First-principles data

compound	space group	method	result
ordered TiTa₀.₅Nb₁.₅	No. 2	r²SCAN	mean Bader basin volume (Ti) 12.5 Å³; mean Bader basin volume (Ta) 22.1 Å³; mean Bader basin volume (Nb) 19.7 Å³
LaUO4	R-3m	r²SCAN+U	largest spin moment within a sphere 0.87 μB
V4W2Zn3C3	C2/c	r²SCAN	formation energy -0.28 eV/atom
AuSrGe	No. 47	r²SCAN	unscreened plasma energy of free electrons 4.19 eV; least unscreened plasma energy over polarisations 3.31 eV; lowest plasmon 11.86 eV; plasmonic quality −ε1/ε2 at 633 nm 0.21; sunlight absorbed by an opaque piece 49 %; daylight through a 10 nm film 39 %
CdTiO₃ (cadmium titanate)	No. 26	r²SCAN shifted to the HSE06 gap	refractive index at long wavelengths 2.33; electronic permittivity 5.44; refractive index at 589 nm 2.43; birefringence at long wavelengths 0.023; birefringence at 589 nm 0.025; Abbe number 19
BeLi₂Br₄	No. 121	r²SCAN + SOC	valence spin splitting 5 meV; valence spin splitting coefficient α 0.11 eV Å; conduction spin splitting 0.00 meV
Zn₂RuSc₃	No. 123	r²SCAN	permittivity at 633 nm (ε1) 3.3; permittivity at 633 nm (ε2) 18
MnK₂Br₅	No. 107	r²SCAN+U+rVV10 shifted to the HSE06 gap	refractive index at long wavelengths 2.36; electronic permittivity 5.58; refractive index at 589 nm 1.31; birefringence at long wavelengths 0.647; birefringence at 589 nm 0.219; onset of direct absorption at 1 per μm 1.20 eV